Calculated properties

the reaction Rh(CH2CHCHCH2)(Cp)* → Rh(CH2CHCHCH)(Cp)* + H* on Rh(111) precovered with 7.6 CO per nm² (1.57 nm² cell) was studied in r2SCAN+rVV10//rev-vdW-DF2 (remark: the same calculation in rev-vdW-DF2 missed its lab check on clean surfaces' barriers; only an estimate, as no saddle converged; the slab's lower magnetic state isn't used), where its Ea,app (from the gas-phase reactant) equals -2.13 eV. decomposition of adsorbed IrCl(CO)3 to adsorbed IrCl(CO)2 and adsorbed CO on Ir(111) with 7.8 preadsorbed Si atoms per nm² (simulation cell of 1.03 nm² in the surface plane) was studied in rev-vdW-DF2 (remark: this method missed its lab check on clean surfaces' barriers; the barrier may be far too high, as the path may not begin at the reactant's lowest pose; only an estimate, as no saddle converged), where its Ea,app (from the gas-phase reactant) equals -1.84 eV and its change in apparent activation energy relative to the clean surface, both measured from the gas phase equals 1.47 eV.